Simulation summary

Compound & Case & Functional & Remark & Result \\
\hline
α-quartz SiO$_{2}$ & interstitial C atom, charge -1, spin 1/2, about C1 symmetry, nucleus: Si with 5 O at 1.64 to 1.84 Å, 3.01 Å from the atom with the most spin & r²SCAN on HSE06 geometries & - & Voronoi spin population of the atom 0.014 electrons \\
Ge & interstitial C atom, in its lowest form at each charge & DFT (r2SCAN) & the spin is unsure & relaxation volume in charge state 0 13.7 Å³; (dE_f/dε_∥)_min over orientations, (001) biaxial strain, tension positive, q = 0 -155 meV/%; maximum dE_f/dε over defect orientations for biaxial tensile strain in the (001) plane, charge state 0 71 meV/%; dE_f/dε for uniaxial stress ∥ [110] (ε > 0 in tension, q = 0, min. over orientations) -81 meV/%; dE_f/dε for uniaxial stress ∥ [110] (ε > 0 in tension, q = 0, max. over orientations) 76 meV/% \\
In-Ga-Zn oxide (amorphous, 2:1:2 metal atomic ratio) & O atom (bonded to 2 Ga and 1 Zn; 2.92 Å from the defect) at an O vacancy holding two H (charge 0; as two H on metals; the missing O was bonded to 1 In, 1 Ga and 2 Zn; nearest metals Zn at 2.0 Å, Zn at 2.0 Å, Ga at 2.5 Å, In at 2.8 Å and Zn at 3.1 Å) & DFT (r2SCAN) & such values missed their lab check; a learned potential made the glass; includes a lasting rearrangement of the glass & nuclear quadrupole coupling constant C_Q of ¹⁷O 5.58 MHz; η$_{Q}$ 0.36 \\
bare molybdenum(110) & reaction SiH2(NEt2)2 → C8H21N2Si* + H* (by C-H scission; SiH2(NEt2)2 = bis(diethylamino)silane), 1.12 nm² cell, gas at 10 Pa & transition-state theory on r²SCAN+rVV10 & this method missed its lab check on sticking probabilities; crowded by its periodic images; with estimated vibrations & log10(ν / s⁻¹) of the reaction out of the adsorbed state at 250 °C 13.3; log10(k/s⁻¹) from the adsorbed state at 250 °C 7.4 \\
Ti_Ni at the Σ5(310)[001] STGB in NiAl (CsCl structure) & 1.29 solute atoms per nm² & DFT (r2SCAN) & not checked against measurements & E$_{seg}$ (best site, relative to the matching site in bulk NiAl, negative if bound) -1.66 eV \\
aluminum nitride (AlN) & Mg replacing Al complexed with a N vacancy defect, charge +2, atom: Mg with 3 N at 1.95 to 1.98 Å, part of the defect & PBEsol ΔSCF on r²SCAN geometries & such values missed their lab check, which had only other elements; the frozen core may make Mg's shifts 10 to 20% too large & ΔE$_{B}$(Mg 2p) relative to Mg_Al (q = -1) 2.21 eV \\
α-Al$_{2}$O$_{3}$ & Zr replacing Al, charge -1, spin 1, about C3 symmetry, nucleus: O with 4 Al at 1.84 to 2.00 Å, 3.2 Å from the atom with the most spin, mean of 3 alike & hybrid DFT (HSE06) & - & spin-up minus spin-down p occupation in the atom's PAW sphere 0.004 electrons \\
gas-phase ion-pair formation e⁻ + Ru(CO)3(py) → Ru(CO)2(py)⁻ + CO⁺ + e⁻ & py: pyridine & PBE0-D3(BJ)//ωB97X-D3(BJ) & not checked against measurements & E$_{th}$ (thermochemical, 0 K) 14.61 eV \\